{"compound": "orthorhombic Hg4MgSTe4", "space_group": "Imm2", "system": "neutral S vacancy, vs. pure elements, 50 atoms/cell", "method": "r2SCAN", "E_form [eV]": 1.68}
{"compound": "monoclinic O6SrW2", "space_group": "C2/m", "method": "PET-MAD-S 1.6 (machine-learned potential)", "remark": "without LO-TO splitting", "highest phonon wavenumber at q = 0 (without LO–TO splitting) [1/cm]": 768}